DFT results

According to r²SCAN+rVV10, the reaction SiH3Cl(g) → SiH2Cl* + H* (dissociative adsorption) at the two atoms of one dimer (bare Ge and bare Ge) on otherwise hydrogen-covered germanium (001)-(2×1) surface (surface cell area 2.56 nm²) has a Si-Ge distance at the transition state (a bond that the reaction forms) of 2.63 Å, a H-Ge distance at the transition state (a bond that the reaction forms) of 1.68 Å, a Si-H distance at the transition state (a bond that the reaction breaks) of 1.75 Å and a lower bound on the transition state's imaginary frequency of 121 cm-1.
According to r²SCAN+rVV10, the reaction SiH2Cl2(g) → SiH2Cl* + Cl* (dissociative adsorption) at neighbouring atoms of two dimers in one row (bare Ge and bare Ge) on otherwise H-covered Si(001)-2×1 (2.36 nm² cell) has a Si-Ge distance at the transition state (a bond that the reaction forms) of 2.60 Å, a Cl-Ge distance at the transition state (a bond that the reaction forms) of 2.44 Å, a Si-Cl distance at the transition state (a bond that the reaction breaks) of 2.30 Å and a lower bound on the transition state's imaginary frequency of 102 cm-1.